harmonic transition-state theory on r2SCAN+rVV10//rev-vdW-DF2 predicts that the reaction Ru(dmpd)2* → Ru(CH3C(CH2)CHC(CH2)CH2)(dmpd)* + H* on Ru(10-15) precovered with 11.8 H per nm² (1.69 nm² cell, dmpd: 2,4-dimethylpentadienyl) (remark: the same calculation in rev-vdW-DF2 missed its lab check on clean surfaces' barriers; may be too fast, as any rise to the separated fragments isn't counted) has a log10 of the reactive sticking probability at 300 °C, assuming no blocking by the layer of 0.0.

harmonic transition-state theory on r2SCAN+rVV10//rev-vdW-DF2 gives the conversion of adsorbed 1,3-cyclohexadiene into cyclo[CH2CHCHCHCHCH]* and H* on Rh(111) precovered with 6.0 Cl/nm² (1.01 nm² cell, chd: 1,3-cyclohexadiene) (remark: the same calculation in rev-vdW-DF2 missed its lab check on clean surfaces' barriers; the layer rearranges into a higher form than its reference, and a lower one may exist; any barrier to entering the layer is left out; the slab's lower magnetic state isn't used; may be too fast, as any rise to the separated fragments isn't counted) a log10 of the reactive sticking probability at 300 °C, assuming no blocking by the layer of 0.0.

harmonic transition-state theory on rev-vdW-DF2 predicts that the reaction Ir(MeCp)(chd)* → Ir(cyclo[CH2CHCHCHCHCH])(MeCp)* + H* on Ir(211) precovered with 7.7 CO per nm² (1.82 nm² cell, chd: 1,3-cyclohexadiene) (remark: this method missed its lab check on clean surfaces' barriers; any barrier to entering the layer is left out; may be too fast, as any rise to the separated fragments isn't counted) has a log10 of the reactive sticking probability at 300 °C, assuming no blocking by the layer of 0.0.

harmonic transition-state theory on r2SCAN+rVV10//rev-vdW-DF2 predicts that the surface reaction NH3_ads → NH2_ads + H_ads on Mo(321) with 14.4 × 10¹⁴ cm⁻² of preadsorbed NH (A = 1.11 nm²) (remark: the same calculation in rev-vdW-DF2 missed its lab check on clean surfaces' barriers; the search may have missed a lower arrangement of the layer; any barrier to entering the layer is left out) has a log10 of the reactive sticking probability at 300 °C, assuming no blocking by the layer of -0.2.